First-principles data

rock-salt Al₀.₇₅Sc₀.₂₅N with 18.8% Si substitution and 6.25% compensating cation vacancies (both per cation site), zero stress, one Al₂₄Sc₁₂Si₉N₄₈ special quasirandom structure (SQS)
functional: r2SCAN
remark: the same calculation in r2SCAN+rVV10 missed its lab check
energy relative to the wurtzite phase: 250.6 meV per formula unit

sphalerite-type Ga₀.₇₅Sc₀.₂₅N with Y occupying 2.08% of the cation sublattice, zero stress, one Ga₃₅Sc₁₂YN₄₈ special quasirandom structure (SQS)
functional: HSE06 on r²SCAN+rVV10 geometries
remark: not checked against measurements
energy relative to the wurtzite phase: 62.9 meV per formula unit

Dy-doped layered hexagonal AlN (33.3% of cation sites, layers held flat), zero stress, one Al₃₂Dy₁₆N₄₈ special quasirandom structure (SQS)
functional: r2SCAN
remark: not checked against measurements
energy relative to the wurtzite phase: 232.0 meV per formula unit

layered h-ZnO (constrained to planar sheets), at zero stress
functional: PBEsol
remark: not checked against measurements
energy relative to the wurtzite phase: 121.7 meV per formula unit

hexagonal GaN (layered, basal planes fixed flat) with site occupancies of 8.33% Mg (cation) and 8.33% O (anion), zero stress, one Ga₄₄Mg₄N₄₄O₄ special quasirandom structure (SQS)
functional: PBEsol
remark: not checked against measurements
energy relative to the wurtzite phase: 394.2 meV per formula unit

halite-type AlN with indium replacing 16.7% of the host cations, zero stress, one Al₄₀In₈N₄₈ special quasirandom structure (SQS)
functional: r2SCAN
remark: the same calculation in r2SCAN+rVV10 missed its lab check
energy relative to the wurtzite phase: 513.6 meV per formula unit

Mg/Hf co-doped rocksalt GaN with 16.7% Mg and 16.7% Hf on the cation sites, zero stress, one Ga₃₂Mg₈Hf₈N₄₈ special quasirandom structure (SQS)
functional: LDA
remark: the same calculation in r2SCAN+rVV10 missed its lab check
energy relative to the wurtzite phase: 369.4 meV per formula unit

zinc blende ZnO with uncompensated vacancies on 4.17% of the O sites, fully relaxed Zn₄₈O₄₆ supercell
functional: r2SCAN
remark: not checked against measurements
energy relative to the wurtzite phase: 18.0 meV per formula unit

rock-salt GaN with 18.8% Si substitution and 6.25% compensating cation vacancies (both per cation site), zero stress, one Ga₃₆Si₉N₄₈ special quasirandom structure (SQS)
functional: PBEsol
remark: the same calculation in r2SCAN+rVV10 missed its lab check
energy relative to the wurtzite phase: 671.7 meV per formula unit

Er-doped layered hexagonal AlN (33.3% of cation sites, layers held flat), zero stress, one Al₃₂Er₁₆N₄₈ special quasirandom structure (SQS)
functional: LDA
remark: not checked against measurements
energy relative to the wurtzite phase: 162.1 meV per formula unit

vacancy-compensated Ti-doped Al₀.₆₇Sc₀.₃₃N in the layered hexagonal phase, kept flat, with 6.25% Ti and 2.08% vacancies per cation site, zero stress, one Al₂₈Sc₁₆Ti₃N₄₈ special quasirandom structure (SQS)
functional: LDA
remark: not checked against measurements
energy relative to the wurtzite phase: -0.7 meV per formula unit

zinc-blende Al₀.₇₅Sc₀.₂₅N doped with 18.8% Be on the cation sublattice and compensated by 6.25% vacancies on the N sublattice, zero stress, one Al₂₇Sc₁₂Be₉N₄₅ special quasirandom structure (SQS)
functional: HSE06 on r²SCAN+rVV10 geometries
remark: not checked against measurements
energy relative to the wurtzite phase: 95.1 meV per formula unit